Computed values

1. B occupying the Si site at the SiO2/Si(111) boundary, abrupt model, 1.95×10¹⁴ cm⁻²: HSE06 (remark: includes band bending; an idealized interface; this method failed its lab check) potential step from the dopant (rise of SiO2's bands against Si's) 0.31 eV
2. sodium interstitial at the interface between SiO2 and the Si0.5Ge0.5(001) substrate, 1.62×10¹⁴ cm⁻²: r2SCAN (remark: a nearly equal site gives another shift; includes band bending; a lone dopant may differ; an idealized interface; this method failed its lab check) potential step from the dopant (rise of SiO2's bands against Si0.5Ge0.5's) -2.08 eV
3. substitutional La at the SiO2/Si(001) interface, Si site, dimer model, 1.69×10¹⁴ cm⁻²: HSE06 (remark: includes band bending; a lone dopant may differ; an idealized interface; this method failed its lab check) potential step from the dopant (rise of SiO2's bands against Si's) -0.82 eV
4. In occupying the Si site at the SiO2/Si(110) boundary, abrupt model, 1.59×10¹⁴ cm⁻²: r2SCAN (remark: includes band bending; an idealized interface; this method failed its lab check) potential step from the dopant (rise of SiO2's bands against Si's) 0.16 eV
5. substitutional Al at the SiO2/Si(001) interface, Si site, dimer model, 0.42×10¹⁴ cm⁻²: r2SCAN (remark: includes band bending; an idealized interface; this method failed its lab check) potential step from the dopant (rise of SiO2's bands against Si's) 0.31 eV
6. Ga in place of Si at the interface of SiO2 on Si(111), graded model, 1.95×10¹⁴ per cm²: r2SCAN (remark: includes band bending; an idealized interface; this method failed its lab check) potential step from the dopant (rise of SiO2's bands against Si's) 0.24 eV
7. P occupying the Si site at the SiO2/Si(001) boundary, abrupt model, 0.84×10¹⁴ cm⁻²: r2SCAN (remark: includes band bending; an idealized interface; this method failed its lab check) potential step from the dopant (rise of SiO2's bands against Si's) -0.43 eV
8. Ga_Si at the SiO2/4H-SiC(0001) interface, 1.74×10¹⁴ cm⁻²: r2SCAN (remark: includes band bending; an idealized interface; this method failed its lab check) potential step from the dopant (rise of SiO2's bands against SiC's) 0.09 eV